Q: What does a search for surface states (r2SCAN+rVV10) give for ordered Mg₀.₅Zn₀.₅BeSe₁.₅S₀.₅ (Pm, no. 6) (face: (0 1 0))?
A: The computed energy range of the band gap covered by surface states is 0.04 eV, the computed extent of occupied surface states into the band gap is 0.00 eV and the computed extension of empty surface states into the gap from the conduction band edge is 0.04 eV.